Relaxed structures from a DFT study of these cases:
- a Si vacancy with added H near the interface of SiO2 on Si(001) (model 2)
- a Si vacancy near the interface of SiO2 on Si(001) (model 2)

They can include metastable forms and reference structures, such as a clean host or a free molecule. Learned potentials proposed many of the starting structures, and made any amorphous part.

A periodic cell (H6O84Si166, charge -2), relaxed in HSE06:
256
Lattice="12.1738 0 0 0 12.1738 0 0.0833 -0.0539 29.9199" pbc="T T T"
H 12.045 8.137 0.083
Si 9.003 6.912 0.237
Si 7.002 10.72 0.575
Si 4.074 5.226 0.687
O 7.791 7.893 0.703
Si 0.889 0.394 0.878
O 8.554 5.534 0.951
Si 10.015 2.99 1.145
O 3.842 6.772 1.094
Si 11.095 7.725 1.129
H 3.485 1.207 1.163
O 2.001 11.409 1.186
Si 4.873 1.729 1.259
Si 12.149 4.079 1.264
Si 10.87 11.622 1.319
O 2.94 9.077 1.911
Si 7.271 8.814 1.979
Si 6.109 0.023 2.25
Si 1.084 2.321 2.346
Si 8.688 4.572 2.276
Si 4.702 3.736 2.393
Si 3.497 7.63 2.444
Si 9.873 1.13 2.529
Si 11.998 6.05 2.504
Si 10.942 9.625 2.508
Si 2.468 10.538 2.49
Si 5.539 7.984 3.542
Si 6.692 4.25 3.578
Si 4.309 11.471 3.649
Si 7.88 0.641 3.681
Si 2.918 2.989 3.709
Si 1.747 6.661 3.731
Si 8.979 9.169 3.662
Si 11.595 1.8 3.919
Si 10.219 5.446 3.86
Si 0.588 10.201 3.861
Si 6.079 6.108 4.933
Si 3.631 1.143 5.005
Si 7.251 2.454 5.038
Si 2.34 4.821 5.076
Si 9.582 7.333 5.085
Si 4.891 9.692 5.054
Si 8.439 10.975 5.061
Si 10.914 3.643 5.197
Si 1.171 8.41 5.199
Si 12.17 12.087 5.163
Si 4.235 5.46 6.337
Si 1.842 0.548 6.446
Si 5.427 1.799 6.398
Si 7.8 6.687 6.448
Si 3.049 9.077 6.432
Si 6.652 10.335 6.446
Si 10.283 11.527 6.442
Si 9.055 3.022 6.467
Si 0.566 4.257 6.514
Si 11.448 7.87 6.462
Si 4.816 3.64 7.748
Si 9.686 1.185 7.8
Si 1.198 2.386 7.799
Si 8.44 4.859 7.811
Si 12.092 6.075 7.846
Si 3.618 7.253 7.77
Si 7.223 8.511 7.818
Si 10.883 9.709 7.81
Si 2.423 10.902 7.8
Si 6.024 12.144 7.788
Si 7.857 0.571 9.132
Si 0.564 10.316 9.138
Si 11.537 1.776 9.154
Si 3.006 3.025 9.155
Si 6.614 4.237 9.159
Si 10.272 5.449 9.186
Si 1.779 6.698 9.153
Si 5.391 7.897 9.164
Si 9.064 9.102 9.165
Si 4.212 11.528 9.177
Si 3.607 1.182 10.525
Si 7.199 2.367 10.484
Si 10.915 3.606 10.506
Si 2.382 4.865 10.5
Si 6.003 6.084 10.51
Si 9.69 7.3 10.532
Si 1.164 8.521 10.531
Si 8.478 10.943 10.512
Si 12.155 12.123 10.527
Si 4.758 9.695 10.557
Si 9.047 2.947 11.784
Si 7.834 6.721 11.836
Si 6.614 10.376 11.818
Si 1.805 0.553 11.908
Si 5.396 1.809 11.916
Si 0.564 4.256 11.86
Si 4.201 5.447 11.888
Si 11.519 7.913 11.9
Si 10.328 11.51 11.889
Si 2.94 9.067 11.976
Si 8.37 4.787 13.044
Si 9.685 1.168 13.206
Si 1.293 2.452 13.179
Si 12.127 6.089 13.241
Si 7.246 8.606 13.163
Si 4.736 3.622 13.272
Si 3.524 7.183 13.328
Si 10.945 9.724 13.333
Si 5.975 12.122 13.26
Si 2.395 10.914 13.368
Si 10.152 5.415 14.35
Si 11.575 1.901 14.416
Si 6.633 4.263 14.515
Si 5.444 7.933 14.483
Si 7.835 0.535 14.557
Si 9.033 9.198 14.619
Si 2.914 3.242 14.703
Si 1.74 6.502 14.813
Si 0.571 10.36 14.798
Si 4.241 11.485 14.769
Si 9.219 7.105 15.675
Si 7.389 2.448 15.816
Si 11.008 3.756 15.758
Si 6.252 6.206 15.792
Si 12.159 0.233 15.938
Si 3.646 1.33 15.852
Si 1.239 8.444 16.096
Si 4.91 9.562 16.109
Si 8.497 11.022 16.098
O 7.782 6.664 16.352
Si 0.747 5.007 16.495
Si 4.1 6.086 16.698
O 10.317 7.283 16.856
Si 10.132 0.309 17.149
Si 5.522 1.986 17.139
Si 9.381 2.637 17.102
Si 1.748 1.186 17.218
Si 11.887 7.072 17.279
Si 3.313 8.233 17.299
Si 6.822 9.992 17.514
O 5.298 3.383 17.931
Si 1.48 3.429 18.102
O 5.887 0.879 18.28
H 1.998 0.283 18.367
Si 4.281 4.551 18.411
O 9.079 3.341 18.58
O 10.712 9.962 18.636
O 2.885 3.814 18.836
O 11.688 7.444 18.874
O 3.07 8.499 18.925
Si 5.994 11.609 18.975
Si 10.691 11.504 19.172
O 0.375 3.496 19.33
O 9.097 8.059 19.445
Si 7.516 8.5 19.355
Si 10.639 8.551 19.427
O 6.543 7.199 19.543
O 4.545 11.22 19.603
O 4.95 5.084 19.801
O 12.131 11.86 19.85
Si 9.008 3.088 20.168
O 6.954 11.702 20.281
O 9.592 11.678 20.363
O 8.157 1.769 20.488
Si 5.538 6.384 20.524
Si 3.057 8.273 20.516
H 7.278 9.313 20.566
O 2.433 -0.026 20.788
O 10.479 2.804 20.752
Si 12.058 3.087 20.802
Si 8.25 0.218 20.915
O 11.265 8.929 20.878
O 8.346 4.328 20.981
O 4.279 7.308 20.98
O 1.605 7.754 21.03
Si 3.71 11.187 20.971
Si 0.869 0.197 21.08
O 0.639 1.766 21.324
O 3.239 9.685 21.275
Si 0.188 8.109 21.73
O 6.375 5.856 21.826
O 0.114 4.212 21.927
O 11.599 6.731 22.052
Si 7.396 4.678 22.246
O 4.59 11.637 22.249
H 8.223 0.079 22.375
O 0.528 11.582 22.438
O 6.631 3.32 22.714
Si 11.975 5.435 22.903
O 0.413 9.005 23.064
Si 0.093 10.512 23.538
O 8.252 5.144 23.555
O 4.992 1.534 23.724
O 1.124 5.783 23.743
Si 4.634 -0.029 23.765
O 10.691 10.765 23.818
O 10.816 5.201 23.991
Si 6.122 2.609 24.067
O 3.201 11.939 24.479
Si 9.418 4.75 24.608
O 5.739 11.378 24.646
O 9.542 3.146 24.797
O 8.213 10.586 24.823
O 7.314 1.846 24.868
O 5.559 6.339 24.939
O 0.933 10.734 24.915
O 5.462 3.732 25.012
O 3.196 5.19 25.036
O 6.309 8.854 24.974
Si 9.72 11.079 25.061
Si 1.613 5.38 25.205
O 9.629 0.514 25.289
Si 6.727 10.358 25.379
Si 8.809 1.894 25.491
Si 4.715 5.066 25.472
Si 2.386 11.061 25.544
O 0.934 3.96 25.634
Si 5.999 7.571 25.881
O 3.222 9.726 25.922
O 9.165 5.459 26.056
O 1.244 6.587 26.229
O 10.316 10.175 26.257
O 2.884 2.494 26.579
O 7.31 7.195 26.744
Si 1.342 2.91 26.802
O 0.43 1.549 26.871
O 4.789 7.892 26.899
O 6.649 10.508 27.009
O 2.186 11.816 26.96
O 8.734 2.201 27.072
O 4.737 5.113 27.089
H 3.578 2.601 27.233
Si 8.239 5.99 27.279
Si 3.683 8.986 27.293
O 11.999 8.485 27.524
Si 1.063 7.405 27.615
Si 11.127 9.866 27.603
Si 0.897 0.232 27.727
O 7.284 4.767 27.771
O 12.031 11.182 27.881
O 2.398 8.266 27.952
O 5.401 2.879 28.11
O 1.099 3.691 28.177
Si 5.745 4.471 28.155
O 5.471 0.256 28.301
O 4.4 10.013 28.332
Si 5.811 10.833 28.387
O 9.089 6.56 28.541
O 9.269 0.14 28.552
Si 8.84 1.699 28.586
O 0.883 6.266 28.767
O 10.003 9.786 28.79
Si 5.823 1.637 29.079
O 1.222 0.742 29.229
O 7.414 1.778 29.334
Si 1.263 4.775 29.342
O 9.822 2.639 29.452
O 5.434 5.104 29.599
Si 9.375 11.075 29.629
O 2.831 4.71 29.795

A periodic cell (H6O84Si166, charge -2), relaxed in HSE06:
256
Lattice="12.1738 0 0 0 12.1738 0 0.0833 -0.0539 29.9199" pbc="T T T"
H 12.062 8.126 0.084
Si 9.017 6.901 0.232
Si 7.017 10.709 0.58
Si 4.094 5.221 0.68
O 7.807 7.882 0.703
Si 0.903 0.384 0.88
O 8.572 5.522 0.949
Si 10.033 2.979 1.145
O 3.871 6.767 1.095
Si 11.111 7.714 1.128
H 3.499 1.195 1.162
O 2.015 11.399 1.188
Si 4.888 1.717 1.256
Si 12.167 4.07 1.26
Si 10.886 11.61 1.322
O 2.956 9.068 1.915
Si 7.289 8.802 1.982
Si 6.124 0.014 2.252
Si 1.1 2.312 2.347
Si 8.706 4.561 2.274
Si 4.719 3.727 2.386
Si 3.518 7.621 2.445
Si 9.891 1.119 2.533
Si 12.017 6.039 2.504
Si 10.96 9.613 2.51
Si 2.484 10.529 2.494
Si 5.558 7.974 3.546
Si 6.708 4.235 3.574
Si 7.897 0.628 3.684
Si 2.937 2.98 3.708
Si 1.767 6.649 3.732
Si 8.998 9.154 3.665
Si 4.325 11.461 3.653
Si 11.614 1.787 3.924
Si 10.238 5.43 3.861
Si 0.605 10.19 3.867
Si 6.095 6.092 4.93
Si 3.648 1.135 5.009
Si 7.267 2.441 5.039
Si 2.358 4.81 5.079
Si 9.601 7.316 5.088
Si 4.91 9.683 5.059
Si 8.458 10.96 5.064
Si 10.93 3.629 5.203
Si 1.194 8.397 5.204
Si 12.187 12.075 5.173
Si 4.254 5.447 6.34
Si 5.445 1.788 6.404
Si 7.815 6.666 6.445
Si 3.073 9.063 6.441
Si 1.864 0.535 6.455
Si 9.069 3.007 6.472
Si 0.585 4.243 6.518
Si 11.47 7.852 6.463
Si 6.673 10.322 6.453
Si 10.297 11.512 6.452
Si 9.691 1.171 7.811
Si 1.216 2.373 7.806
Si 4.837 3.63 7.755
Si 8.453 4.843 7.816
Si 3.642 7.237 7.78
Si 7.236 8.487 7.814
Si 10.905 9.688 7.811
Si 2.454 10.89 7.812
Si 6.049 12.135 7.796
Si 12.111 6.059 7.853
Si 0.591 10.292 9.137
Si 7.864 0.569 9.161
Si 11.548 1.759 9.154
Si 3.029 3.01 9.16
Si 6.63 4.229 9.175
Si 10.285 5.433 9.188
Si 1.801 6.679 9.16
Si 5.417 7.876 9.18
Si 9.077 9.072 9.153
Si 4.25 11.511 9.195
Si 3.642 1.173 10.532
Si 7.204 2.374 10.524
Si 10.918 3.585 10.506
Si 2.406 4.847 10.509
Si 6.033 6.07 10.542
Si 9.702 7.281 10.534
Si 1.197 8.503 10.54
Si 8.484 10.905 10.496
Si 12.167 12.097 10.515
Si 4.797 9.674 10.579
Si 9.062 2.95 11.819
Si 0.574 4.226 11.846
Si 1.829 0.518 11.877
Si 4.217 5.441 11.909
Si 7.869 6.707 11.876
Si 11.537 7.896 11.888
Si 6.657 10.341 11.851
Si 10.331 11.459 11.854
Si 5.394 1.825 11.97
Si 2.977 9.047 11.992
Si 1.276 2.395 13.141
Si 8.417 4.793 13.116
Si 9.668 1.097 13.161
Si 12.145 6.067 13.207
Si 7.306 8.585 13.23
Si 10.971 9.704 13.323
Si 5.996 12.107 13.261
Si 4.732 3.658 13.354
Si 3.576 7.177 13.361
Si 2.412 10.903 13.357
Si 11.562 1.769 14.339
Si 10.232 5.413 14.411
Si 5.503 7.899 14.544
Si 7.853 0.507 14.561
Si 6.664 4.293 14.587
Si 2.838 3.191 14.718
Si 9.12 9.157 14.685
Si 4.253 11.482 14.746
Si 1.733 6.501 14.755
Si 0.591 10.329 14.774
Si 11.12 3.627 15.645
Si 7.441 2.436 15.815
Si 9.439 7.114 15.839
Si 12.17 0.177 15.931
Si 3.671 1.308 15.866
Si 6.394 6.238 15.916
Si 1.159 8.393 16.066
Si 4.868 9.562 16.1
Si 8.519 11.007 16.12
Si 1.007 4.701 16.279
O 7.947 6.675 16.474
Si 4.208 6.091 16.763
Si 5.564 2 17.137
Si 9.455 2.67 17.063
Si 11.502 7.217 17.114
Si 10.143 0.342 17.156
Si 1.787 1.053 17.227
O 12.212 5.769 17.212
Si 3.27 8.205 17.284
Si 6.765 10.02 17.498
O 5.387 3.419 17.903
Si 1.571 3.292 18.087
H 2.053 0.074 18.308
O 5.859 0.916 18.315
Si 4.318 4.512 18.448
O 9.146 3.431 18.519
O 11.193 7.573 18.681
O 10.492 10.099 18.731
O 2.968 3.682 18.84
O 3.044 8.505 18.905
Si 6.008 11.639 18.98
Si 10.671 11.636 19.23
O 0.44 3.429 19.29
Si 7.259 8.567 19.402
O 6.429 7.167 19.528
Si 10.394 8.688 19.495
O 4.585 11.222 19.646
O 8.848 8.273 19.663
O 12.169 11.854 19.842
O 4.933 5.004 19.879
Si 9.024 3.187 20.107
O 7.042 11.738 20.231
O 8.118 1.894 20.394
Si 3.007 8.266 20.492
O 9.667 11.914 20.483
Si 5.472 6.35 20.553
H 6.791 9.346 20.569
O 10.484 2.874 20.71
O 2.458 -0.006 20.811
Si 12.077 3.095 20.763
Si 8.243 0.374 20.912
O 8.357 4.414 20.945
O 11.2 8.933 20.874
O 4.188 7.261 20.98
O 1.528 7.773 20.955
Si 3.714 11.173 20.988
Si 0.886 0.205 21.086
O 0.611 1.765 21.336
O 3.205 9.674 21.255
Si 0.137 8.116 21.704
O 0.155 4.238 21.871
O 6.351 5.874 21.85
O 11.57 6.732 22.043
Si 7.406 4.707 22.229
O 4.598 11.576 22.279
H 8.134 0.295 22.373
O 0.546 11.579 22.437
O 6.677 3.325 22.691
Si 11.983 5.431 22.873
O 0.394 9.005 23.037
O 8.267 5.163 23.541
Si 0.102 10.511 23.532
O 5.024 1.524 23.673
O 1.124 5.79 23.724
Si 4.652 -0.033 23.774
O 10.704 10.776 23.82
Si 6.137 2.613 24.035
O 10.832 5.164 23.962
O 3.218 11.96 24.496
Si 9.428 4.75 24.592
O 5.753 11.392 24.676
O 9.535 3.147 24.793
O 8.223 10.58 24.817
O 7.311 1.855 24.87
O 5.573 6.338 24.931
O 0.958 10.716 24.903
O 5.448 3.733 24.96
O 3.199 5.211 25.023
O 6.314 8.857 24.973
Si 9.727 11.082 25.06
Si 1.614 5.388 25.188
O 9.626 0.516 25.288
Si 6.741 10.356 25.386
Si 8.806 1.896 25.491
Si 4.719 5.066 25.451
Si 2.403 11.061 25.544
O 0.945 3.963 25.622
Si 6.01 7.569 25.875
O 3.246 9.729 25.919
O 9.184 5.466 26.04
O 1.24 6.591 26.215
O 10.323 10.178 26.256
O 2.898 2.499 26.552
O 7.325 7.195 26.735
Si 1.358 2.912 26.788
O 0.446 1.55 26.87
O 4.8 7.882 26.896
O 6.675 10.492 27.018
O 2.191 11.808 26.962
O 8.739 2.196 27.074
O 4.748 5.091 27.068
H 3.588 2.581 27.214
Si 8.254 5.987 27.266
Si 3.699 8.982 27.288
O 12.009 8.486 27.522
Si 1.071 7.404 27.605
Si 11.135 9.867 27.601
Si 0.905 0.232 27.727
O 7.295 4.762 27.75
O 2.408 8.264 27.94
O 12.035 11.186 27.879
O 5.42 2.867 28.102
Si 5.758 4.46 28.137
O 1.125 3.692 28.167
O 5.493 0.245 28.3
O 4.418 10.004 28.331
Si 5.831 10.821 28.391
O 9.099 6.55 28.536
O 9.279 0.133 28.554
Si 8.852 1.693 28.587
O 0.896 6.262 28.756
O 10.013 9.781 28.789
Si 5.839 1.628 29.077
O 1.233 0.736 29.231
O 7.429 1.774 29.339
Si 1.279 4.773 29.334
O 9.839 2.629 29.453
O 5.446 5.097 29.58
Si 9.387 11.068 29.631
O 2.845 4.714 29.794

A periodic cell (H7O84Si166, charge -3), relaxed in r2SCAN:
257
Lattice="12.1738 0 0 0 12.1738 0 0.0833 -0.0539 29.9199" pbc="T T T"
H 12.094 8.168 0.047
Si 9.053 6.929 0.208
Si 7.016 10.737 0.557
Si 4.104 5.241 0.679
O 7.851 7.933 0.654
Si 0.934 0.397 0.835
O 8.575 5.551 0.909
H 3.518 1.243 1.083
Si 10.059 3.005 1.098
O 3.87 6.794 1.061
Si 11.151 7.738 1.096
O 2.045 11.404 1.137
Si 4.908 1.755 1.224
Si 0.022 4.082 1.237
Si 10.905 11.633 1.263
O 2.999 9.094 1.873
Si 7.323 8.828 1.959
Si 6.14 0.045 2.231
Si 8.736 4.585 2.237
Si 1.144 2.318 2.313
Si 4.74 3.752 2.379
Si 3.55 7.647 2.427
Si 9.921 1.145 2.487
Si 12.06 6.06 2.47
Si 10.99 9.644 2.469
Si 2.515 10.553 2.462
Si 6.749 4.261 3.542
Si 5.597 7.989 3.518
Si 7.933 0.644 3.647
Si 9.034 9.171 3.632
Si 4.347 11.488 3.631
Si 2.969 2.986 3.699
Si 1.808 6.667 3.714
Si 10.272 5.453 3.82
Si 0.641 10.206 3.835
Si 11.648 1.8 3.888
Si 6.138 6.113 4.905
Si 3.688 1.151 5.001
Si 7.318 2.466 4.999
Si 4.95 9.702 5.027
Si 8.503 10.979 5.032
Si 2.405 4.827 5.061
Si 9.665 7.336 5.062
Si 0.058 12.09 5.146
Si 10.975 3.653 5.163
Si 1.23 8.418 5.183
Si 4.304 5.464 6.325
Si 1.903 0.543 6.444
Si 5.503 1.81 6.378
Si 9.125 3.022 6.44
Si 7.877 6.683 6.416
Si 3.116 9.078 6.421
Si 6.72 10.337 6.425
Si 10.347 11.521 6.431
Si 0.628 4.253 6.497
Si 11.522 7.861 6.465
Si 4.895 3.645 7.742
Si 6.114 -0.011 7.767
Si 9.76 1.189 7.781
Si 1.268 2.387 7.792
Si 8.528 4.859 7.789
Si 12.175 6.069 7.845
Si 3.694 7.252 7.768
Si 7.307 8.509 7.79
Si 10.96 9.707 7.801
Si 2.494 10.897 7.804
Si 7.944 0.572 9.129
Si 11.605 1.77 9.148
Si 3.084 3.024 9.149
Si 6.708 4.236 9.143
Si 5.486 7.894 9.149
Si 0.634 10.295 9.144
Si 10.354 5.436 9.181
Si 1.862 6.684 9.16
Si 9.146 9.082 9.154
Si 4.306 11.549 9.153
Si 3.683 1.187 10.525
Si 7.296 2.377 10.489
Si 10.99 3.595 10.515
Si 2.474 4.853 10.514
Si 6.118 6.08 10.501
Si 9.805 7.285 10.543
Si 1.247 8.502 10.546
Si 4.878 9.719 10.519
Si 8.555 10.927 10.492
Si 0.047 12.108 10.523
Si 9.136 2.952 11.825
Si 6.721 10.36 11.835
Si 1.867 0.544 11.902
Si 5.484 1.819 11.912
Si 0.647 4.223 11.869
Si 4.314 5.454 11.871
Si 7.947 6.716 11.852
Si 3.059 9.123 11.915
Si 10.392 11.466 11.876
Si 11.639 7.838 11.962
Si 8.515 4.817 13.108
Si 9.743 1.114 13.2
Si 1.348 2.42 13.2
Si 3.735 7.301 13.209
Si 7.408 8.606 13.204
Si 6.044 12.118 13.25
Si 4.84 3.631 13.28
Si 0.158 6.024 13.321
Si 11.033 9.686 13.331
Si 2.454 10.91 13.355
Si 11.624 1.797 14.431
Si 10.302 5.443 14.449
Si 6.733 4.284 14.541
Si 5.588 7.963 14.49
Si 7.89 0.507 14.57
Si 2.991 3.22 14.681
Si 2.136 6.512 14.737
Si 9.18 9.15 14.697
Si 4.287 11.493 14.741
Si 0.631 10.302 14.785
Si 10.838 3.562 15.743
Si 7.346 2.409 15.824
Si 6.359 6.232 15.835
Si 3.631 1.292 15.862
Si 9.423 7.111 15.877
Si 12.149 0.129 15.993
H 1.372 5.026 15.967
Si 1.216 8.308 15.986
Si 4.884 9.572 16.078
Si 8.509 10.98 16.13
O 7.9 6.664 16.466
Si 4.061 6.129 16.671
Si 0.369 4.499 16.952
Si 5.481 1.981 17.13
Si 11.484 7.308 17.126
Si 10.102 0.272 17.226
Si 9.269 2.557 17.152
Si 1.799 0.906 17.284
Si 3.239 8.275 17.279
Si 6.75 10.01 17.509
O 11.948 5.844 17.722
O 5.248 3.407 17.887
H 2.127 11.995 18.245
O 5.917 0.939 18.313
Si 1.426 3.013 18.374
Si 4.154 4.5 18.374
O 11.348 8.208 18.483
O 9.097 3.361 18.614
O 2.839 3.667 18.867
O 3.056 8.594 18.905
Si 6.005 11.656 18.986
O 9.839 10.206 19.234
Si 7.307 8.466 19.319
O 8.846 7.86 19.39
Si 10.472 11.686 19.391
O 6.266 7.221 19.502
Si 10.237 8.682 19.522
O 4.539 11.335 19.632
O 0.494 2.934 19.726
O 4.775 5.085 19.772
O 12.044 11.664 19.868
Si 8.901 3.225 20.208
O 7.056 11.743 20.235
O 7.886 2.016 20.533
Si 5.328 6.383 20.526
Si 2.944 8.356 20.489
H 7.144 9.274 20.552
O 9.653 0.13 20.66
O 2.328 0.035 20.802
O 10.326 2.936 20.916
O 1.438 7.926 20.916
Si 8.112 0.493 21.014
O 8.241 4.513 20.953
O 4.058 7.286 21.004
O 10.965 8.674 20.964
Si 3.651 11.27 20.965
Si 11.914 2.778 21.125
Si 0.748 12.12 21.156
O 3.217 9.749 21.261
O 0.169 1.34 21.731
Si 12.195 7.924 21.688
O 6.192 5.884 21.828
O 11.711 6.387 21.782
O 0.149 3.868 22.241
Si 7.288 4.763 22.246
O 4.549 11.737 22.226
O 0.647 11.024 22.321
H 7.92 0.346 22.462
O 6.584 3.371 22.732
Si 11.986 5.284 22.91
O 0.12 8.64 23.156
O 8.17 5.237 23.541
Si 12.211 10.211 23.551
O 1.097 5.791 23.732
Si 4.576 0.01 23.766
O 4.928 1.58 23.775
O 10.692 10.734 23.786
O 10.755 5.274 23.945
Si 6.094 2.635 24.087
O 3.119 11.906 24.419
Si 9.36 4.795 24.558
O 5.688 11.403 24.628
O 9.481 3.18 24.69
O 8.185 10.635 24.766
O 7.29 1.838 24.855
O 0.939 10.484 24.881
O 3.206 5.212 24.998
O 5.569 6.368 24.953
O 6.292 8.885 24.951
Si 9.707 11.093 25.016
O 5.478 3.763 25.057
O 9.642 0.538 25.207
Si 1.622 5.401 25.19
Si 8.807 1.914 25.433
Si 6.705 10.395 25.35
Si 4.715 5.101 25.488
Si 2.364 10.971 25.49
O 0.949 3.973 25.613
Si 6.019 7.608 25.884
O 3.29 9.702 25.88
O 9.159 5.47 26.025
O 1.27 6.62 26.202
O 10.284 10.182 26.22
O 2.907 2.474 26.541
O 7.355 7.251 26.718
O 0.447 1.554 26.824
Si 1.369 2.912 26.775
O 4.833 7.911 26.939
O 2.138 11.754 26.884
O 8.792 2.231 27.013
O 6.657 10.534 26.978
O 4.7 5.152 27.104
H 3.612 2.628 27.18
Si 8.254 6.02 27.257
Si 3.71 9.007 27.293
O 11.998 8.501 27.484
Si 1.073 7.429 27.598
Si 11.105 9.874 27.57
Si 0.893 0.227 27.682
O 7.274 4.806 27.721
O 11.992 11.207 27.835
O 2.403 8.306 27.934
O 5.406 2.91 28.07
O 1.141 3.695 28.149
Si 5.744 4.502 28.142
O 5.507 0.298 28.252
O 4.4 10.071 28.309
Si 5.831 10.87 28.371
O 9.259 0.143 28.492
Si 8.88 1.718 28.534
O 9.13 6.571 28.505
O 0.906 6.272 28.731
O 9.984 9.786 28.754
Si 5.856 1.676 29.047
O 1.268 0.73 29.172
O 7.452 1.85 29.27
Si 1.302 4.782 29.319
O 9.893 2.632 29.393
O 5.479 5.126 29.596
Si 9.376 11.091 29.599
O 2.881 4.732 29.741
